Computed values

Compound, Symmetry, System, Functional, Electron band mass [m₀]
ordered W₀.₅Mo₀.₅O₃, Pmc2₁, "atomically thin sheet, 1 layer thick", LAK, 0.51